Calculations on a Zn atom (bonded to 4 O; 3.33 Å from the defect) at interstitial H (charge +1; as a hydroxyl; nearest metals Zn at 2.5 Å, Ga at 2.7 Å, In at 2.8 Å, Zn at 3.0 Å and Zn at 3.1 Å) in amorphous In-Ga-Zn oxide (In:Ga:Zn = 1:3:6) with LAK on r²SCAN geometries (remark: such values missed their lab check; a learned potential made the glass) yield a C_Q (e²qQ/h) of ⁶⁷Zn of 26.4 MHz.

Calculations on the complex formed by substitutional nitrogen on the oxygen site and interstitial sodium in α-quartz silica (most favourable atomic arrangement for each defect charge) with DD-r²SCAN (remark: not checked against measurements) yield a lowest eigenvalue of the elastic dipole tensor in charge state 0 (positive for lattice expansion) of 0.6 eV, a second-largest principal component of the elastic dipole tensor for charge state 0 (positive if the defect expands the lattice) of 2.9 eV and a largest eigenvalue of the defect force-dipole tensor at charge 0 (positive when the defect expands the lattice) of 10.9 eV.

With r²SCAN+rVV10, we obtain for the reaction Si-H* + SiH2(NHtBu)2 → Si-NHtBu* + SiH3(NHtBu) (ligand's swap with surface hydrogen) on Si(100)-(2×1), with one H on each dimer atom (1.18 nm² cell) (remark: not checked against measurements) an energy of adsorption of the unreacted species (exothermic taken as negative) of -0.57 eV, a reaction energy from separated reactants to separated products of 0.07 eV, an E(adsorbed products before desorption) − E(separated reactants) of -0.34 eV and an E<sub>des</sub> of the gas-phase product of 0.41 eV.

Calculations on the reaction CH3C(O)CHC(CH2)O* → CH3C(O)CHCCH2* + O* on Si-terminated IrSi(011) (axes b < a < c) precovered with 2.5 OH per nm² (periodic surface cell of 1.57 square nanometres) with harmonic transition-state theory on r²SCAN+rVV10//rev-vdW-DF2 (remark: the same calculation in rev-vdW-DF2 missed its lab check on clean surfaces' barriers) yield a log10(k<sub>f</sub>/s⁻¹) at 200 °C of -0.5, a log10(k<sub>f</sub>/s⁻¹) at 300 °C of 2.1, a log10(k<sub>f</sub>/s⁻¹) at 400 °C of 3.9 and a common logarithm of the rate constant of the back reaction in s⁻¹ per site, at 300 °C and unit coverages of 6.5.

Calculations on an O atom (bonded to 1 In and 2 Ga at 1.79 to 2.19 Å) in amorphous multicomponent oxide with In, Ga and Zn cations in a mole ratio of 1:4:1 (melt-quench model no. 4, without defects) with r²SCAN with semicore states (remark: such values missed their lab check; a learned potential made the glass; the sign means little, as η is near 1) yield a ¹⁷O NMR quadrupolar coupling parameter C_Q of 3.76 MHz.

Calculations on Ge on Zn's site in zinc-blende ZnSe (space group F-43m) (charge +2, no free-carrier scattering) with r²SCAN + T-matrix and Boltzmann transport (remark: this method missed its lab check on dopants that give free carriers; the defect's scattering is probably a little low; the change in the bonds probably reaches beyond the atoms calculated) yield a lattice thermal conductivity (LTC) with 1 × 10^17 defects/cm^3 at T = 300 K of 18.2 W/mK, a lattice thermal conductivity at 300 K for a defect concentration of 1 × 10¹⁸ cm⁻³ of 18.1 W/mK, a κ<sub>lat</sub>(300 K) at a defect concentration of 1×10¹⁹ cm⁻³ of 17.7 W/mK, a lattice thermal conductivity at 300 K for a defect concentration of 1 × 10²⁰ cm⁻³ of 14.6 W/mK and a κ<sub>ph</sub> (T = 300 K, n<sub>def</sub> = 1 × 10²¹ cm⁻³) of 8.40 W/mK.

With r2SCAN meta-GGA, we obtain for the complex formed by substitutional scandium on the aluminum site and substitutional silicon on the aluminum site in aluminum nitride (AlN) (charge +1, atom: N with 1 Si at 1.75 Å, 2 Al at 1.91 to 1.93 Å and 1 Sc at 2.09 Å, 1.7 Å from the defect) a ground-state Bader charge of N of -2.27 e and a Bader charge difference Δq of N (defective minus pristine crystal) of 0.13 e.

Calculations on substitutional tungsten on the zinc site in orthorhombic ZnMgO<sub>2</sub> (space group Pmc2<sub>1</sub>) (ordered alloy) with HSE06 hybrid DFT (remark: a further charge may be stable) yield a highest stable charge state of 4 e and a lower end of the stable charge-state range of 0.00 e.